First-principles data

1. La2Ni2In (P4/mbm, #127): PET-MAD-S 1.6 (machine-learned potential) mean atomic volume 22.9 Å3/atom
2. NbO (Pm-3m, #221), W-for-Nb substitution (W_Nb), W doping level: 4.17%: PBEsol+DMFT largest long-lived d-shell local moment in the paramagnetic state 0.126 Bohr magnetons, largest instantaneous d-electron local moment 1.594 Bohr magnetons
3. Pd3In (Pm-3m, #221), Bi-for-In substitution (Bi_In), substituted fraction x = 1/8: PBEsol (remark: doubtful) energy of substitution 0.43 eV
4. MoPd5(010) (Cmmm, #65), 11.6-Å-thick slab: PBEsol surface energy 1.69 J/m²
5. Fe4Pt4Ni (I4/mmm, #139): HSE06 (remark: doubtful: it includes the strain energy of another functional's geometry) formation energy from the elements -0.36 eV/atom
6. VW2GeSi5 (I4mm, #107): r²SCAN+SOC N(E) within ~0.2 eV of EF 0.255 states/eV per atom
7. Yb7Au3 (P6_3mc, #186), neutral Yb-site vacancy (V_Yb) (site 3 of 3), Au-rich limit, 40-atom supercell: r2SCAN (remark: doubtful) E_f 0.52 eV
8. V3Ag2 (I4/mmm, #139): r2SCAN cell parameter a 3.017 angstrom, lattice parameter c 16.37 angstrom, crystallographic density Dx 8.213 g/cm³, mean nearest-neighbor separation 2.626 angstrom, shortest interatomic distance d_min 2.513 angstrom
9. 4Hb-TaSe2 (P63/mmc), Re substituting for Ta (site 2 of 2), 1 in 12: r²SCAN+D3(BJ) N(E) within ~0.4 eV of EF 0.451 states/eV per atom
10. ZnIn2 (Fm-3m, #225), Sn-for-In substitution (Sn_In), substituted fraction x = 1/16: PET-MAD-S 1.6 (machine-learned potential) energy of substitution 0.28 eV
11. ordered In0.875Ga0.125P0.5As0.5 (Pmm2, #25): LDA calculated E_LUMO − E_HOMO 0.024 eV
12. Cd3Zn3S2Se4 (Pm, #6), Br-for-S substitution (Br_S) (next to 2 Cd and 2 Zn), substituted fraction x = 1/4: LDA calculated largest spacing between adjacent energy levels near the Fermi level 0.363 eV, calculated E_LUMO − E_HOMO 0.000 eV